| crystal | space group | system | functional | remark | substitution energy E$_{sub}$ [eV] |
|---|---|---|---|---|---|
| Ca$_{4}$Bi$_{6}$O$_{13}$ | #6 | Ba substitutional on Ca, 1 of 8 replaced | vdW-DF3-opt1 | - | 1.01 |
| BaMnFeP$_{2}$ | #119 | S substitutional on P, 1 of 10 replaced | r2SCAN | doubtful | -0.55 |
| RhSn$_{2}$ | #140 | Ir substitutional on Rh, 1 of 8 replaced | HSE06 | - | 0.63 |
| scheelite-type BaWO4 | I41/a | Na substituting for W, 1 in 8 | r2SCAN | doubtful | 14.03 |